hydrolytic cleavage of the silicon–oxygen bond of the SiO2 model compound Si(OSiH3)(OH)2-OSiH3 by H2O in an aqueous medium, alt. to lowest path found, associative mechanism, pure H₂O, 3 additional explicit H₂O by r²SCAN-D4/SMD//B3LYP-D4 (remark: this method missed its lab check) -> free energy of activation ΔG_act (25 °C, max. rise from reactants or any prior minimum) 77.9 kJ/mol
HF-assisted hydrolysis of the Si-Br bond of SiH(SiH3)2-Br (cluster model of halogen-etched Si) in water, associative pathway, 3 additional explicit waters, etchant concentration 1 mol/L by PBE0-D3(BJ)/SMD//B3LYP-D4 (remark: this method missed its lab check; rough, as its top isn't a saddle) -> free energy of activation ΔG_act (25 °C, max. rise from reactants or any prior minimum) 34.7 kJ/mol, lg(k/s⁻¹) per bond from Eyring theory at 25 °C and c(etchant) = 1 mol/L 6.7
the aqueous cleavage of the Si-O bond of Si(CH3)(OH)2-OSiH3 (a cluster model of a low-k organosilicate) by HF with H3O⁺, 3 further explicit waters, etchant at 1 mol/L, its parts already together, associative path by ωB97M-V/SMD//B3LYP-D4 (remark: this method missed its lab check) -> free energy of activation ΔG_act (25 °C, max. rise from reactants or any prior minimum) 62.9 kJ/mol, log10 of the Eyring rate constant per bond (s⁻¹) at 25 °C and 1 M preassociated etchant 1.8
aqueous reaction between HF and Si(OH)3-Cl that breaks the Si–Cl bond, with 3 extra explicit water molecules and 1 M etchant, via an associative route other than the lowest route identified by r²SCAN-D4/SMD//B3LYP-D4 (remark: this method missed its lab check) -> free energy of activation ΔG_act (25 °C, max. rise from reactants or any prior minimum) 42.7 kJ/mol
H3PO4-aided reaction of Si(OH)3-NHSiH3 (SiN cluster model) with liquid water to break the Si-N bond, associative pathway, 3 additional explicit waters, etchant concentration 1 mol/L by r²SCAN-D4/SMD//B3LYP-D4 (remark: this method missed its lab check; ωB97M-V's Si-N barriers are far below those from measured etch rates) -> free energy of activation ΔG_act (25 °C, max. rise from reactants or any prior minimum) 35.1 kJ/mol, lg(k/s⁻¹) per bond from Eyring theory at 25 °C and c(etchant) = 1 mol/L 6.6
the aqueous cleavage of the Ge-Si bond of GeH-Si at a corner of a ten-atom cage cut from silicon and capped with H, as on a (111) face, with Si elsewhere (a cluster model of SiGe) by HF2⁻, 3 further explicit waters, etchant at 1 mol/L, direct path with no adduct by ωB97M-V/C-PCM//B3LYP-D4 (remark: this method missed its lab check; ωB97M-V's barriers for Ge and SiGe are far above those from measured etch rates) -> free energy of activation ΔG_act (25 °C, max. rise from reactants or any prior minimum) 177.0 kJ/mol, lg(k/s⁻¹) per bond from Eyring theory at 25 °C and c(etchant) = 1 mol/L -18.2
SiF3-NHSiH3 + H3PO4 reaction in water (Si–N bond breaking, silicon nitride cluster model), associative pathway, 3 additional explicit waters, etchant concentration 1 mol/L by LC-ωPBE-D3(BJ)/SMD//B3LYP-D4 (remark: this method missed its lab check; ωB97M-V's Si-N barriers are far below those from measured etch rates) -> free energy of activation ΔG_act (25 °C, max. rise from reactants or any prior minimum) 47.2 kJ/mol, lg(k/s⁻¹) per bond from Eyring theory at 25 °C and c(etchant) = 1 mol/L 4.5
the aqueous cleavage of the Ge-H bond of GeH3-H by water, 3 further explicit waters, in pure water, direct path with no adduct by ωB97M-V/C-PCM//B3LYP-D4 (remark: this method missed its lab check; ωB97M-V's barriers for Ge and SiGe are far above those from measured etch rates) -> free energy of activation ΔG_act (25 °C, max. rise from reactants or any prior minimum) 197.1 kJ/mol, log10 of the pseudo-first-order Eyring rate constant per bond in s⁻¹ at 25 °C in pure water -21.7
aqueous-phase oxidation by the HO2⁻ anion of the Si–H bond in SiGe modeled as a Si(GeH3)(SiH3)(OH)–H cluster, stepwise oxidation mechanism, 3 additional explicit waters, etchant concentration 1 mol/L by PBE0-D3(BJ)/SMD//B3LYP-D4 (remark: this method missed its lab check) -> free energy of activation ΔG_act (25 °C, max. rise from reactants or any prior minimum) 55.1 kJ/mol, lg(k/s⁻¹) per bond from Eyring theory at 25 °C and c(etchant) = 1 mol/L 3.1
the aqueous cleavage of the In-P bond of In(OH)2(H2O)-PH2 (a cluster model of InP) by water, 1 further explicit water, in pure water, hydrolysis by LC-ωPBE-D3(BJ)/SMD//B3LYP-D4 (remark: this method missed its lab check; the metal has fewer neighbors than in many solids, so may react far more easily than its film; the metal may hold too few waters; ωB97M-V's barriers on metals are below measured ones) -> free energy of activation ΔG_act (25 °C, max. rise from reactants or any prior minimum) 82.4 kJ/mol, log10 of the pseudo-first-order Eyring rate constant per bond in s⁻¹ at 25 °C in pure water -1.6
breaking of the Si–O bond in the SiO2 model compound Si(OSiH3)F2-OSiH3 by HF combined with H3PO4 under aqueous conditions, 1 M pre-complexed etchant, +3 explicit H2O, associative route by LC-ωPBE-D3(BJ)/SMD//B3LYP-D4 (remark: this method missed its lab check) -> free energy of activation ΔG_act (25 °C, max. rise from reactants or any prior minimum) 57.3 kJ/mol, log10 of the Eyring rate constant per bond (s⁻¹) at 25 °C and 1 M preassociated etchant 2.8
Si–Si bond cleavage in the SiGe cluster model SiH(GeH3)(SiH3)-SiH3 by F⁻ in aqueous solution, with 3 extra explicit water molecules and 1 M etchant, via an associative route other than the lowest route identified by ωB97M-V/C-PCM//B3LYP-D4 (remark: this method missed its lab check) -> free energy of activation ΔG_act (25 °C, max. rise from reactants or any prior minimum) 127.5 kJ/mol
aqueous cleavage of the Si-O bond of Si(OH)-O at a corner of the cube Si8O12, whose other corners bear H (a cluster model of SiO2) by H3PO4, associative pathway, 3 additional explicit waters, etchant concentration 1 mol/L by LC-ωPBE-D3(BJ)/SMD//B3LYP-D4 (remark: this method missed its lab check) -> free energy of activation ΔG_act (25 °C, max. rise from reactants or any prior minimum) 75.1 kJ/mol, lg(k/s⁻¹) per bond from Eyring theory at 25 °C and c(etchant) = 1 mol/L -0.4
the aqueous cleavage of the In-O bond of InF2(H2O)-OIn(OH)2(H2O) (a cluster model of In2O3) by HF2⁻, 3 further explicit waters, etchant at 1 mol/L, a path on which the metal first binds the new group by PBE0-D3(BJ)/SMD//B3LYP-D4 (remark: this method missed its lab check; the metal has fewer neighbors than in many solids, so may react far more easily than its film; the metal may hold too few waters; ωB97M-V's barriers on metals are below measured ones; forms with a further bridge, which can be much lower, were left out) -> free energy of activation ΔG_act (25 °C, max. rise from reactants or any prior minimum) 44.9 kJ/mol, lg(k/s⁻¹) per bond from Eyring theory at 25 °C and c(etchant) = 1 mol/L 4.9
H2SO4-assisted hydrolysis of the Si–O bond in the SiO2 cluster model Si(OSiH3)2F-OSiH3 in aqueous solution, reactants plus 3 explicit H2O, preformed etchant complex conc. 1 M, associative mechanism, alt. to lowest path found by ωB97M-V/C-PCM//B3LYP-D4 (remark: this method missed its lab check) -> free energy of activation ΔG_act (25 °C, max. rise from reactants or any prior minimum) 76.9 kJ/mol
the aqueous cleavage of the In-O bond of In(OH)2(H2O)-OIn(OH)2(H2O) (a cluster model of In2O3) by water (helped by NH3), 3 further explicit waters, etchant at 1 mol/L, hydrolysis by r²SCAN-D4/SMD//B3LYP-D4 (remark: this method missed its lab check; the metal has fewer neighbors than in many solids, so may react far more easily than its film; the metal may hold too few waters; ωB97M-V's barriers on metals are below measured ones; forms with a further bridge, which can be much lower, were left out) -> free energy of activation ΔG_act (25 °C, max. rise from reactants or any prior minimum) 38.8 kJ/mol, lg(k/s⁻¹) per bond from Eyring theory at 25 °C and c(etchant) = 1 mol/L 6.0
breaking of the Ti-O bond in a cluster model of TiO2, TiF3-OTi(OH)3, on reaction with HCl in the aqueous phase, with 3 extra waters treated explicitly, 1 mol L⁻¹ preassembled etchant, metal first coordinates the incoming group by PBE0-D3(BJ)/SMD//B3LYP-D4 (remark: this method missed its lab check; the metal has fewer neighbors than in many solids, so may react far more easily than its film; the metal may hold too few waters; ωB97M-V's barriers on metals are below measured ones; forms with a further bridge, which can be much lower, were left out) -> free energy of activation ΔG_act (25 °C, max. rise from reactants or any prior minimum) 55.2 kJ/mol, log10 of the Eyring rate constant per bond (s⁻¹) at 25 °C and 1 M preassociated etchant 3.1
H2PO4⁻-mediated hydrolysis of the Si–O linkage in the SiO2 model compound SiF3-OSiH3 under aqueous conditions, with 3 extra explicit water molecules and 1 M etchant, via an associative route other than the lowest route identified by ωB97M-V/C-PCM//B3LYP-D4 (remark: this method missed its lab check) -> free energy of activation ΔG_act (25 °C, max. rise from reactants or any prior minimum) 56.8 kJ/mol
the aqueous cleavage of the Si-C bond of Si(OH)3-CH2SiH3 (a cluster model of SiC or SiCO) by H3PO4, 3 further explicit waters, etchant at 1 mol/L, an alternative to the lowest path found, direct path with no adduct by ωB97M-V/SMD//B3LYP-D4 (remark: this method missed its lab check) -> free energy of activation ΔG_act (25 °C, max. rise from reactants or any prior minimum) 154.0 kJ/mol
Si–Ge bond cleavage in SiH(GeH3)(OH)-GeH3 (a cluster model of SiGe) by HF2⁻ in aqueous solution, associative pathway, 3 additional explicit waters, etchant concentration 1 mol/L by LC-ωPBE-D3(BJ)/SMD//B3LYP-D4 (remark: this method missed its lab check; a lower path may exist; ωB97M-V's barriers for Ge and SiGe are far above those from measured etch rates) -> free energy of activation ΔG_act (25 °C, max. rise from reactants or any prior minimum) 75.2 kJ/mol, lg(k/s⁻¹) per bond from Eyring theory at 25 °C and c(etchant) = 1 mol/L -0.4
aqueous cleavage of the P-O bond of [PH(O)2-OCH2CH3]⁻ by OH⁻, associative pathway, 3 additional explicit waters, etchant concentration 1 mol/L by DLPNO-CCSD(T)/CBS//B3LYP-D4 plus ωB97M-V/SMD solvation (remark: this method missed its lab check; continuum solvation is poor at so high a charge) -> free energy of activation ΔG_act (25 °C, max. rise from reactants or any prior minimum) 125.7 kJ/mol, lg(k/s⁻¹) per bond from Eyring theory at 25 °C and c(etchant) = 1 mol/L -9.2
aqueous cleavage of the Si-C bond of Si(OH)3-CH2Cl (a cluster model of a low-k film, as made or after a plasma) by HF2⁻, associative pathway, 3 additional explicit waters, etchant concentration 1 mol/L by LC-ωPBE-D3(BJ)/SMD//B3LYP-D4 (remark: this method missed its lab check) -> free energy of activation ΔG_act (25 °C, max. rise from reactants or any prior minimum) 148.4 kJ/mol, lg(k/s⁻¹) per bond from Eyring theory at 25 °C and c(etchant) = 1 mol/L -13.2
the aqueous cleavage of the Si-H bond of Si(OSiH3)2(SiH3)-H (a cluster model of silicon's native oxide) by F⁻, 3 further explicit waters, etchant at 1 mol/L, associative path by LC-ωPBE-D3(BJ)/SMD//B3LYP-D4 (remark: this method missed its lab check) -> free energy of activation ΔG_act (25 °C, max. rise from reactants or any prior minimum) 77.0 kJ/mol, lg(k/s⁻¹) per bond from Eyring theory at 25 °C and c(etchant) = 1 mol/L -0.7
Ge–H oxidation in Ge(GeH3)2(SiH3)–H (SiGe cluster model) by H2O2(aq), 3 extra explicit waters, c(etchant) = 1 mol/L, oxidation in one step by r²SCAN-D4/SMD//B3LYP-D4 (remark: this method missed its lab check; B3LYP-D4 and ωB97M-V disagree, so the saddle may be misplaced; ωB97M-V's barriers for Ge and SiGe are far above those from measured etch rates) -> free energy of activation ΔG_act (25 °C, max. rise from reactants or any prior minimum) 82.9 kJ/mol, lg(k/s⁻¹) per bond from Eyring theory at 25 °C and c(etchant) = 1 mol/L -1.7